According to r2SCAN+rVV10, the reaction H2O(g) → OH* + H* (dissociative adsorption) at two bonded surface atoms (bare Si and bare Si) on H-covered Si(110) surface, apart from the reacting sites (surface cell area 1.25 nm²) (remark: not checked against measurements) has an adsorption energy before reaction (negative if bound) of -0.96 eV and a reaction energy ΔE, separated reactants → product of -2.91 eV.